Calculated properties

We ran transition-state theory on ωB97M-V//r2SCAN+rVV10 on the reaction [C8H11O2Si]* + Mo(CO)6 → [C8H11O2Si]Mo(CO)5* + CO at a full inhibitor layer of trimethoxy(phenyl)silane (bound by SiPh(OMe)3 + H* → SiC8H11O2* + CH4O; 1.8 per nm²), less one molecule per cell, on amorphous Al2O3 surface with an OH density of 7.2 nm⁻² (1.11 nm² cell, gas at 10 Pa) (remark: not checked against measurements; one patch of a glass that a learned potential made; the slab has a lower form; with estimated vibrations) and found that its log10 of the rate constant from the adsorbed state in s⁻¹ at 250 °C is -1.1.
When the reaction MoCl5 → MoCl4* + Cl* at a full inhibitor layer of imidazole (bound by imidazole → C3H3N2* + ½ H2; 6.1 per nm²) on pristine W(110) (1.48 nm² cell, gas at 10 Pa) is calculated with transition-state theory on optB88-vdW//r2SCAN+rVV10 (remark: not checked against measurements; each molecule is taken to wait as the bound ion; the adsorbed precursor is ionized, so this holds only at about one per cell; the inhibitors move aside, over an unknown barrier; with estimated vibrations), the log10 of the rate constant from the adsorbed state in s⁻¹ at 400 °C is -2.6.
When the reaction GeCl4 → GeCl3* + Cl* on amorphous HfO2 surface with an OH density of 6.7 nm⁻² (1.19 nm² cell, gas at 10 Pa) is calculated with transition-state theory on optB88-vdW//r2SCAN+rVV10 (remark: r2SCAN+rVV10 missed its lab check on sticking probabilities; a higher saddle may lie on the way; a lower path may exist; one patch of a glass that a learned potential made; with estimated vibrations), the log10 of the rate constant from the adsorbed state in s⁻¹ at 250 °C is 6.9.
When the reaction CoCp(CO)2 → Co(C5H5)(CO)* + CO (CoCp(CO)2 = dicarbonyl(cyclopentadienyl)cobalt) at a full inhibitor layer of bis(dimethylamino)dimethylsilane (bound by SiMe2(NMe2)2 + H* → SiC4H12N* + C2H7N; 2.1 per nm²), less one molecule per cell, on amorphous SiO2 surface with an OH density of 4.1 nm⁻² (1.45 nm² cell, gas at 10 Pa) is calculated with transition-state theory on optB88-vdW//r2SCAN+rVV10 (remark: not checked against measurements; one patch of a glass that a learned potential made; the reference layer relaxed to a lower form; the slab has a lower form; with estimated vibrations), the log10 of the rate constant from the adsorbed state in s⁻¹ at 250 °C is -6.8.
We ran transition-state theory on optB88-vdW//r2SCAN+rVV10 on the reaction Ru(C6H6)(chd) → C12H13Ru* + H* (by C-H scission; Ru(C6H6)(chd) = (benzene)(1,3-cyclohexadiene)ruthenium) on TiN(111) covered by a complete O layer continuing the N sublattice, with H on one third of the O atoms (0.93 nm² cell, gas at 10 Pa) (remark: r2SCAN+rVV10 missed its lab check on sticking probabilities; a higher saddle may lie on the way; a structure isn't fully relaxed; other bonds change too; with estimated vibrations) and found that its log10 of the rate constant from the adsorbed state in s⁻¹ at 250 °C is -13.7.
When the reaction Ru(tmm)(CO)3 → C7H5O3Ru* + H* (by C-H scission; Ru(tmm)(CO)3 = tricarbonyl(trimethylenemethane)ruthenium) at a full inhibitor layer of CF3C2H4SH (bound by CF3C2H4SH → C3H4SF3* + ½ H2; 5.7 per nm²) on bare Ru(0001) (1.57 nm² cell, gas at 10 Pa) is calculated with transition-state theory on optB88-vdW//r2SCAN+rVV10 (remark: not checked against measurements; a surface atom is drawn up, over an unknown barrier; from a constrained structure, not a true saddle; with estimated vibrations), the log10 of the rate constant from the adsorbed state in s⁻¹ at 250 °C is -57.3.
We ran transition-state theory on HSE06-D3(BJ)//r2SCAN+rVV10 on the reaction O-H* + MoO2Cl2 → O-MoOCl2(OH)* on hydroxyl-covered hexagonal La2O3(0001) (OH coverage 10.0 nm⁻²) (1.20 nm² cell, gas at 10 Pa) (remark: r2SCAN+rVV10 missed its lab check on sticking probabilities; a higher saddle may lie on the way; includes a surface proton's move; other bonds change too; the saddle may be that of another motion; the slab has a lower form; the surface has many forms, and lower ones may exist; with estimated vibrations) and found that its log10 of the rate constant from the adsorbed state in s⁻¹ at 250 °C is 3.9.
We ran transition-state theory on rev-vdW-DF2//r2SCAN+rVV10 on the reaction AlHMe2 → AlMe2* + H* (AlHMe2 = hydridodimethylaluminium) at a full inhibitor layer of butanethiol (bound by BuSH → C4H9S* + ½ H2; 6.1 per nm²) on pristine Cu(111) (1.48 nm² cell, gas at 10 Pa) (remark: not checked against measurements; from a constrained structure, not a true saddle; the top may be a constrained point on the way into the layer; with estimated vibrations) and found that its log10 of the rate constant from the adsorbed state in s⁻¹ at 250 °C is -10.7.
When the reaction N-H* + Ru(PhEt)(Et-chd) → N-Ru(PhEt)(Et-chd·H)* (Ru(PhEt)(Et-chd) = (1-ethyl-1,4-cyclohexadiene)(ethylbenzene)ruthenium) on amorphous Si2N2O substrate exposing 1.7 NH2, 3.4 OH and 3.4 NH sites per square nanometer (1.18 nm² cell, gas at 10 Pa) is calculated with transition-state theory on optB88-vdW//r2SCAN+rVV10 (remark: r2SCAN+rVV10 missed its lab check on sticking probabilities; a lower path may exist; its edge-sharing tetrahedra may be unusually reactive; one patch of a glass that a learned potential made; the slab has a lower form; with estimated vibrations), the log10 of the rate constant from the adsorbed state in s⁻¹ at 250 °C is -4.2.
When the reaction RuCp2 → Ru(C5H5)* + C5H5* (opening one of the surface's Si-Si bonds; RuCp2 = bis(cyclopentadienyl)ruthenium) on Si(110):H with one Si–H bond per top-layer atom (1.25 nm² cell, gas at 10 Pa) is calculated with transition-state theory on rev-vdW-DF2//r2SCAN+rVV10 (remark: this method missed its lab check on sticking probabilities; from a constrained structure, not a true saddle; with estimated vibrations), the log10 of the rate constant from the adsorbed state in s⁻¹ at 250 °C is -16.9.
We ran transition-state theory on rev-vdW-DF2//r2SCAN+rVV10 on the reaction Ru(tmm)(CO)3 → Ru(tmm)(CO)2* + CO (Ru(tmm)(CO)3 = tricarbonyl(trimethylenemethane)ruthenium) at a full inhibitor layer of 3-hexyne (bound by hexyne → C6H10*; 0.6 per nm²) on Ru(0001) surface covered by disordered RuO2 with 3.8 OH/nm² (Ru native-oxide model) (1.57 nm² cell, gas at 10 Pa) (remark: not checked against measurements; a spectator ligand has slipped on or left its metal; from a constrained structure, not a true saddle; its electronic state is in doubt; one patch of a glass that a learned potential made; the true top may be higher; with estimated vibrations) and found that its log10 of the rate constant from the adsorbed state in s⁻¹ at 250 °C is -1.9 and its log10 γ (γ = reaction probability per collision) at 250 °C is -13.1.